Calculated properties

r2SCAN+rVV10 run on Ca-Zr co-doped h-BN-like AlN (16.7% Ca, 16.7% Zr of cation sites), constrained to be planar, clamped to the wurtzite phase's (0001) plane at +3% biaxial strain, one quasi-random Al32Ca8Zr8N48 cell finished: effective coordination number of aluminum = 3.9, mean bond length of aluminum atoms = 1.927 Å, effective coordination number of calcium = 4.7, mean bond length of calcium atoms = 2.246 Å, effective coordination number of zirconium = 4.5, mean bond length of zirconium atoms = 2.093 Å
r2SCAN on r2SCAN+rVV10 geometries run on self-supporting (101)-cut sheet of tetragonal anatase (I41/amd) TiO2 made up of 6 layers of cations, 2×1 cell, bare, doped with 1 La for Ti and 1 F for O per 39 Å² cell, dopants in the outermost cation layer (remark: the same calculation in r2SCAN+rVV10 missed its lab check) finished: E_seg(La) relative to mid-slab sites (negative if the segregated site is preferred) = -1.700 eV per La
PBEsol run on cobalt metal [P6_3/mmc, no. 194], unsupported (10-10) film with a thickness of 2.98 nm, made, 28 atomic layers, both faces Co-terminated and cut 0.71 Å above the next layer finished: optimized spacing between layers 1 and 2, counted from the top surface = 0.615 Å, optimized spacing between layers 2 and 3, counted from the top surface = 1.433 Å, optimized spacing between layers 3 and 4, counted from the top surface = 0.698 Å
DD-RSH-CAM run on YAl3N4 [Cm, no. 8], palladium substitutional on yttrium (Pd_Y), an ordered alloy (remark: a charge may not be stable; a further charge may be stable) finished: lowest stable charge state q = -3 e
r2SCAN on HSE06 geometries run on bixbyite indium sesquioxide, osmium substitutional on indium (Os_In), charge +3, spin 1, on the In site with 6 O at a mean 2.19 Å, about C2 symmetry, nucleus: In with 6 O at 2.08 to 2.43 Å, 3.43 Å from the atom with the most spin, mean of 2 alike finished: atomic spin population (Voronoi partitioning) = 0.005 electrons
HSE06 on r2SCAN geometries run on amorphous 1:1:2 indium-gallium-zinc oxide, H atom (of a hydroxyl; nearest O at 0.973 and 1.82 Å; its O has Zn at 2.04 Å (which has 5 O), Ga at 2.10 Å (5 O), Zn at 2.15 Å (5 O)) at interstitial H (charge -1; as a hydroxyl; nearest metals Zn at 2.5 Å, Ga at 2.5 Å, Zn at 2.6 Å, Ga at 2.7 Å and Zn at 2.8 Å) (remark: such values missed their lab check, which had only other elements; a learned potential made the glass; metals trap two of the electrons, and in HSE06 such forms are almost never as stable as charge +1; includes a lasting rearrangement of the glass) finished: C_Q (e²qQ/h) of ²H = 0.264 MHz, electric field gradient asymmetry parameter = 0.02
r2SCAN+rVV10 run on short-circuited CoAl/PbZr0.5Ti0.5O3/CoAl (001) heterostructure with Co-terminated CoAl and with PbZr0.5Ti0.5O3 in the tetragonal P4mm phase, 16 cation planes thick, ending in (Zr,Ti)O2 below and PbO above, ordered alloy, CsCl-type CoAl strained to fit the film, abrupt single-domain model, polarized away from the top interface, planes counted from the interface that the polarization points away from (remark: not checked against measurements) finished: layer-resolved out-of-plane cation–anion polar shift (cation layer 7) = 0.41 Å, layer-resolved out-of-plane cation–anion polar shift (cation layer 8) = 0.31 Å, layer-resolved out-of-plane cation–anion polar shift (cation layer 9) = 0.41 Å, layer-resolved out-of-plane cation–anion polar shift (cation layer 10) = 0.31 Å, layer-resolved out-of-plane cation–anion polar shift (cation layer 11) = 0.41 Å, layer-resolved out-of-plane cation–anion polar shift (cation layer 12) = 0.31 Å
PBEsol ΔSCF on HSE06 geometries run on Al2O3 on Si(001), Al atom (bonded to 3 O at 1.73 to 1.88 Å and 1 Al at 2.81 Å; 1.5 Å from the defect's centre; 3.4 Å into the amorphous Al2O3 from the interface) at an O vacancy (charge 0; 4.3 Å into the amorphous Al2O3 from the interface) in a stack (remark: atoms' shifts narrowly missed their lab check; one small model of the interface; the frozen core made Al's shifts 12% off in test molecules) finished: Al 2p CLS vs. the same atom with the defect absent = -0.61 eV, Al 2p binding-energy shift excluding final-state screening, vs. the same atom with no defect = -0.02 eV, core-hole screening contribution to the Al 2p shift with respect to the same atom in the absence of the defect = -0.59 eV
r2SCAN ΔSCF on r2SCAN+rVV10 geometries run on α-cristobalite SiO2(101) surface with 4.9 single silanol groups per nm², C atom (in C12H14Y; bonded to H, 2 C and Y; one of 8 alike) of the adsorbed product of the step O-H* + Y(MeCp)3 → O-Y(MeCp)2* + MeCpH, coverage 0.61 per nm² (remark: not checked against measurements; the product may have lower forms) finished: core-level C 1s binding-energy shift (relative to C bonded to H, 2 C and Y in gaseous Y(MeCp)3, C-C 1.41 Å, C-Y 2.72 Å) = -0.16 eV, initial-state part of the C 1s shift (relative to C bonded to H, 2 C and Y in gaseous Y(MeCp)3, C-C 1.41 Å, C-Y 2.72 Å) = 0.27 eV, final-state (screening) part of the C 1s shift (relative to C bonded to H, 2 C and Y in gaseous Y(MeCp)3, C-C 1.41 Å, C-Y 2.72 Å) = -0.43 eV
HSE06 on r2SCAN geometries run on amorphous In-Ga-Zn oxide (In:Ga:Zn = 5:1:3), O atom (bonded to 3 In; 3.51 Å from the defect) at an O vacancy with one H 2.4 Å away (charge -1; as H on metal; the missing O was bonded to 2 In, 1 Ga and 1 Zn; the metals nearest to the vacant site are In at 1.5 Å, In at 1.8 Å, Zn at 2.6 Å, Ga at 2.9 Å and Zn at 3.7 Å) (remark: such values missed their lab check; a learned potential made the glass; it may ionize in a larger cell; metals trap two of the electrons, and in HSE06 such forms are almost never as stable as charge +1) finished: C_Q(¹⁷O) = 5.87 MHz
PBEsol on r2SCAN geometries run on platinum dialuminide [Fm-3m, no. 225], rhenium substitutional on aluminum (Re_Al), rich limits set by the pure elements or spontaneous vacancies, ignoring other compounds (remark: not checked against measurements) finished: Re impurity formation energy in the Pt-rich limit, referenced to bulk Re = 1.55 eV, Re impurity formation energy in the Al-rich limit, referenced to bulk Re = 2.85 eV
r2SCAN+rVV10 run on isolated slab with 8 metal-atom layers built from bulk ferroelectric Pca21 Hf0.5Zr0.5O2 in the (101) orientation, polar axis c, Hf and Zr in alternate planes, 1×2 cell, with 1 × (O²⁻ added on the positive face and O²⁻ taken off on the negative face) per 74 Å² cell (remark: not checked against measurements) finished: interlayer separation Δz between cation planes 7 and 8 (plane 1 at the positive polar surface) = 1.666 Å